Computed values

HSE06 on r²SCAN geometries predicts that an In atom (bonded to 6 O; 3.87 Å from the defect) at interstitial H (charge -1; as H on metal; nearest metals Ga at 1.7 Å, In at 1.9 Å, Zn at 2.2 Å, Ga at 3.0 Å and In at 3.4 Å) in amorphous In-Ga-Zn-O (In:Ga:Zn = 3:1:2) (remark: such values missed their lab check, which had only other elements; a learned potential made the glass; the structure isn't a minimum in HSE06; usually not the lowest form at this charge) has a ¹¹⁵In quadrupole coupling C_Q (eQV_zz/h) of 189 MHz.

RPBE on r²SCAN+rVV10 geometries gives a shorted capacitor of polar (Pca21) Hf0.5Zr0.5O2 (001) between O-ended IrO2(100) electrodes (8 cation planes thick, ordered alloy, rutile IrO2 strained to fit the film, abrupt single-domain model, polarization counted from cubic fluorite, polarized from bottom to top, with one O moved from the film's outermost layer into the electrode at the bottom interface, one per 79 Å², neutral cell) (remark: not checked against measurements; the defect is spread over several sites; an unfinished lab check has two electrodes in the wrong order; the film became distorted at an interface) an energy to transfer that O atom into the electrode of 5.11 eV.